Calculated properties

## unimolecular gas-phase decomposition of LaCl2(NCO) to LaCl2 + NCO
r2SCAN-D4//ωB97X-D3(BJ) results
remark: not checked against measurements
bond dissociation energy at 0 K: 5.08 eV